Computed values

Q: What does r2SCAN+rVV10 give for Hf0.5Zr0.5O2 (Pca2₁) doped with Si at 9.38% of the cation sublattice (cell and ions relaxed to zero stress, single Zr15Hf14Si3O64 SQS cell, single-domain state, 1 along the long axis, 3 along P measured from the fluorite phase) (remark: not checked against measurements; functionals disagree widely)?
A: The d33,f (clamped film, along c) is -11.51 pm/V.

Task: estimate the DFT-LDA result for La/Nb co-substituted Pca2₁ Hf0.5Zr0.5O2 (La on 12.5% of cation sites, Nb on 12.5% of cation sites) (cell and ions relaxed to zero stress, single Hf12Zr12La4Nb4O64 SQS cell, single-domain state, 1 along the long axis, 3 along P measured from the fluorite phase) (remark: not checked against measurements; linear only in small strains).
Answer: d33,f (clamped film, along c) -10.46 pm/V

Task: estimate the DFT-LDA result for cation–anion codoped Pca2₁ ZrO2 (Al on 12.5% of cation sites, F on 6.25% of anion sites) (cell and ions relaxed to zero stress, single Zr28Al4O60F4 SQS cell, single-domain state, 1 along the long axis, 3 along P measured from the fluorite phase) (remark: not checked against measurements; the polar phase is strongly distorted; a more distorted form of the stress-free polar phase is lower).
Answer: d33,f (clamped film, along c) -7.76 pm/V

Task: estimate the DFT (PBEsol) result for wurtzite GaN doped with 16.7% Y on the cation sites ((0001) thin film under +2% biaxial strain, one quasirandom Ga40Y8N48 supercell, monodomain state) (remark: the same calculation in r2SCAN+rVV10 missed its lab check).
Answer: d33,f (clamped film, out-of-plane) 7.37 pm/V

Task: estimate the r2SCAN meta-GGA result for wurtzite AlN doped with 8.33% Lu on the cation sites ((0001) thin film under +1% biaxial strain, one quasirandom Al44Lu4N48 supercell, monodomain state) (remark: the same calculation in r2SCAN+rVV10 missed its lab check).
Answer: d33,f (clamped film, out-of-plane) 6.12 pm/V

Task: estimate the DFT (PBEsol) result for wurtzite GaN with Sc on 16.7% of the cation sites ((0001) film at -2% biaxial strain, one quasi-random Ga40Sc8N48 cell, single domain) (remark: the same calculation in r2SCAN+rVV10 missed its lab check).
Answer: d33,f (clamped film, out-of-plane) 2.13 pm/V

Q: What does DFT (PBEsol) give for AlN (wurtzite), Mg content 16.7% and Ti content 16.7% of cation sites ((0001) thin film under +3% biaxial strain, one quasirandom Al32Mg8Ti8N48 supercell, monodomain state) (remark: the same calculation in r2SCAN+rVV10 missed its lab check; functionals disagree widely)?
A: The d33,f (clamped film, out-of-plane) is 26.54 pm/V.

Task: estimate the r2SCAN meta-GGA result for AlN (wurtzite), Ca content 8.33% and Hf content 8.33% of cation sites ((0001) thin film under -2% biaxial strain, one quasirandom Al40Ca4Hf4N48 supercell, monodomain state) (remark: the same calculation in r2SCAN+rVV10 missed its lab check).
Answer: d33,f (clamped film, out-of-plane) 3.61 pm/V

Q: What does r2SCAN meta-GGA give for the polar Pca2₁ phase of ZrO2 with 6.25 cat.% Y and compensating vacancies on 1.56% of O sites (coherently strained (111) film, -3% biaxial, disorder represented by one Zr30Y2O63 quasirandom cell, single ferroelectric domain, 1-axis long, 3-axis parallel to the fluorite-referenced polarization) (remark: not checked against measurements)?
A: The d33,f (clamped film, out-of-plane) is -7.07 pm/V.

Q: What does r2SCAN+rVV10 give for the polar Pca2₁ phase of HfO2 with 3.12 cat.% Ca and compensating vacancies on 1.56% of O sites (coherently strained (001) film, -3% biaxial, disorder represented by one Hf31CaO63 quasirandom cell, single ferroelectric domain, 1-axis long, 3-axis parallel to the fluorite-referenced polarization) (remark: not checked against measurements; functionals disagree widely)?
A: The d33,f (clamped film, out-of-plane) is -1.08 pm/V.

Q: What does r2SCAN meta-GGA give for the polar Pca2₁ phase of ZrO2 with 3.12 cat.% Be and compensating vacancies on 1.56% of O sites (coherently strained (111) film, +2% biaxial, disorder represented by one Zr31BeO63 quasirandom cell, single ferroelectric domain, 1-axis long, 3-axis parallel to the fluorite-referenced polarization) (remark: not checked against measurements; the polar phase is strongly distorted)?
A: The d33,f (clamped film, out-of-plane) is 1.80 pm/V.

Q: What does DFT-LDA give for GaN (wurtzite), Ca content 16.7% and Hf content 16.7% of cation sites ((0001) thin film under -2% biaxial strain, one quasirandom Ga32Ca8Hf8N48 supercell, monodomain state) (remark: the same calculation in r2SCAN+rVV10 missed its lab check)?
A: The d33,f (clamped film, out-of-plane) is 3.45 pm/V.

Task: estimate the DFT-LDA result for the polar Pca2₁ phase of ZrO2 with 6.25 cat.% Sc and compensating vacancies on 1.56% of O sites (coherently strained (001) film, +1% biaxial, disorder represented by one Zr30Sc2O63 quasirandom cell, single ferroelectric domain, 1-axis long, 3-axis parallel to the fluorite-referenced polarization) (remark: not checked against measurements).
Answer: d33,f (clamped film, out-of-plane) -5.12 pm/V

Q: What does DFT (PBEsol) give for wurtzite AlN with Mg on 25% of the cation sites and Ta on 12.5% of the cation sites ((0001) film at +3% biaxial strain, one quasi-random Al30Mg12Ta6N48 cell, single domain) (remark: the same calculation in r2SCAN+rVV10 missed its lab check; functionals disagree widely)?
A: The d33,f (clamped film, out-of-plane) is 37.02 pm/V.

Task: estimate the HSE06 hybrid DFT result for the polar Pca2₁ phase of ZrO2 with 18.8 cat.% Sb and compensating vacancies on 4.69% of O sites (cell and ions relaxed to zero stress, single Zr26Sb6O61 SQS cell, single-domain state, 1 along the long axis, 3 along P measured from the fluorite phase) (remark: not checked against measurements).
Answer: d33,f (clamped film, along c) -6.54 pm/V

Task: estimate the r2SCAN+rVV10 result for wurtzite ZnO with Mg on 16.7% of the cation sites ((0001) film at +3% biaxial strain, one quasi-random Zn40Mg8O48 cell, single domain) (remark: this method missed its lab check).
Answer: d33,f (clamped film, out-of-plane) 14.45 pm/V